DFT results

* GaN (P63mc) with Hf on 6.25% of the Ga sites (2.7×10²¹ cm⁻³), periodic array of neutral dopants, at the undoped r2SCAN lattice, no spin-orbit coupling: HSE06 on r2SCAN geometries (remark: not checked against measurements; the mass is rough, as the band is strongly mixed) carrier group velocity at the Fermi surface divided by that of the pristine host band, corrected for the array's zone folding 0.92
* rhombohedral InGaZnO₄ (R3m) with P substituting for 11.1% of the Ga (1.4×10²¹ dopants per cm³), Ga/Zn layer-ordered crystal, periodic neutral dopants on C_s sites, pristine r2SCAN cell, no SOC: HSE06 on r2SCAN geometries (remark: not checked against measurements; another form is close in energy, and other methods may prefer it) carrier group velocity at the Fermi surface divided by that of the pristine host band, corrected for the array's zone folding 1.02, spectral weight of the unfolded band at the Fermi surface 94 %, P character of the band at the Fermi surface 1.8 %, replaced-atom character of the undoped band at the Fermi surface 2.1 %
* β-Ga₂O₃ (C2/m) with 4.17% Mn occupancy of the Ga sublattice (N_Mn = 1.6×10²¹ cm⁻³), periodically repeated neutral dopants, site with 6 O neighbors and point symmetry m, r2SCAN lattice constants of the pristine host, no SOC: HSE06 on r2SCAN geometries (remark: not checked against measurements; another form is close in energy, and other methods may prefer it) ratio of doped to pristine conduction band velocity where E_F would lie with one electron per dopant, corrected for the array's zone folding 0.97, spectral weight of the unfolded conduction band at the hypothetical E_F for n = N_dopant 96 %, Mn character of the CB (at E_F for 1 e⁻ per dopant) 2.0 %, host CB weight on the substitution site before doping (at E_F for one electron per dopant) 2.1 %
* rhombohedral InGaZnO₄ (R3m) with La substituting for 11.1% of the Ga (1.4×10²¹ dopants per cm³), periodically doped crystal, Ga and Zn segregated by layer, neutral dopants, cell held at the pristine r2SCAN size and shape, no spin-orbit interaction: HSE06 on r2SCAN geometries (remark: not checked against measurements) ratio of doped to pristine conduction band velocity where E_F would lie with one electron per dopant, corrected for the array's zone folding 1, spectral weight of the unfolded conduction band at the hypothetical E_F for n = N_dopant 91 %, La character of the CB (at E_F for 1 e⁻ per dopant) 1.3 %, host CB weight on the substitution site before doping (at E_F for one electron per dopant) 1.8 %
* CdTe (F-43m) with Br replacing 3.12% of the Te atoms (4.5×10²⁰ cm⁻³), neutral dopants in a periodic supercell, lattice constants fixed at the undoped r2SCAN+rVV10 values, without SOC: LAK on r2SCAN geometries (remark: not checked against measurements) carrier group velocity at the Fermi surface divided by that of the pristine host band, corrected for the array's zone folding 0.96, spectral weight of the unfolded band at the Fermi surface 81 %, Br character of the band at the Fermi surface 3.0 %, replaced-atom character of the undoped band at the Fermi surface 1.7 %
* cubic In₂O₃ (space group Ia-3) in which Sc replaces 1.56% of the In atoms (4.8×10²⁰ cm⁻³), neutral impurity under periodic boundary conditions, site surrounded by 6 O, site-symmetry group 2, cell held at the undoped r2SCAN lattice, without spin-orbit coupling: TASK on r2SCAN geometries (remark: not checked against measurements; another form is close in energy, and other methods may prefer it) ratio of doped to pristine conduction band velocity where E_F would lie with one electron per dopant, corrected for the array's zone folding 0.99, spectral weight of the unfolded conduction band at the hypothetical E_F for n = N_dopant 99 %, Sc character of the CB (at E_F for 1 e⁻ per dopant) 0.2 %, host CB weight on the substitution site before doping (at E_F for one electron per dopant) 0.9 %
* InN:S (P63mc, [S] = 2.0×10²¹ cm⁻³, 6.25% of N sites), neutral dopants in a periodic supercell, undoped r2SCAN lattice parameters, without SOC: TASK on r2SCAN geometries (remark: not checked against measurements) carrier group velocity at the Fermi surface divided by that of the pristine host band, corrected for the array's zone folding 0.99, spectral weight of the unfolded band at the Fermi surface 91 %, S character of the band at the Fermi surface 1.7 %, replaced-atom character of the undoped band at the Fermi surface 3.9 %
* 3C-SiC:Mg (F-43m, 1.56% of Si sites, [Mg] = 7.6×10²⁰ cm⁻³), neutral dopants in a periodic supercell, undoped r2SCAN lattice parameters, without SOC: LAK on r2SCAN geometries (remark: not checked against measurements) band velocity ratio to the undoped crystal, valence band, unfolded from the dopant superlattice, at the one-hole-per-dopant level 0.78, retained spectral weight of the unfolded valence band at the energy corresponding to one hole per dopant 65 %, share of the band on Mg in the valence band at the level that one hole per dopant would reach 1.3 %, pre-doping valence-band weight on the substituted host atom at the energy reached by one hole per dopant 0.4 %
* Si₃Ge (P-4m2) with a substitutional Tl concentration of 3.8×10²⁰/cm³ (1.04% of Si lattice sites), ordered-alloy crystal, periodically repeated neutral dopant, C2v site next to 2 Si and 2 Ge, fixed undoped r2SCAN cell, no spin–orbit coupling: TASK on r2SCAN geometries (remark: not checked against measurements; another form is close in energy, and other methods may prefer it; the mass is rough, as the band is strongly mixed) carrier group velocity at the Fermi surface divided by that of the pristine host band, corrected for the array's zone folding 0.88
* MgZnO₂ in space group Pmc2₁ doped to 1.3×10²¹ cm⁻³ with Mo on the Zn sublattice (6.25% of sites), ordered alloy, periodic array of neutral dopants, at the undoped r2SCAN lattice, site symmetry 1, no spin-orbit coupling: HSE06 on r2SCAN geometries (remark: not checked against measurements; another form is close in energy, and other methods may prefer it) ratio of doped to pristine conduction band velocity where E_F would lie with one electron per dopant, corrected for the array's zone folding 0.93, spectral weight of the unfolded conduction band at the hypothetical E_F for n = N_dopant 90 %, Mo character of the CB (at E_F for 1 e⁻ per dopant) 8.2 %, host CB weight on the substitution site before doping (at E_F for one electron per dopant) 1.9 %
* bulk ZnSe (F-43m) in which Na substitutes for 6.25% of the Zn (N_Na = 1.4×10²¹ cm⁻³), neutral dopants in a periodic supercell, undoped r2SCAN lattice parameters, without SOC: LAK on r2SCAN geometries (remark: not checked against measurements) carrier group velocity at the Fermi surface divided by that of the pristine host band, corrected for the array's zone folding 0.84, spectral weight of the unfolded band at the Fermi surface 78 %, Na character of the band at the Fermi surface 0.3 %, replaced-atom character of the undoped band at the Fermi surface 1.5 %
* AlAs (F-43m) with Se on 3.12% of the As sites (6.8×10²⁰ cm⁻³), periodic array of neutral dopants, at the undoped r2SCAN lattice, no spin-orbit coupling: HSE06 on r2SCAN geometries (remark: not checked against measurements) carrier group velocity at the Fermi surface divided by that of the pristine host band, corrected for the array's zone folding 1.01, spectral weight of the unfolded band at the Fermi surface 92 %, Se character of the band at the Fermi surface 3.6 %, replaced-atom character of the undoped band at the Fermi surface 1.3 %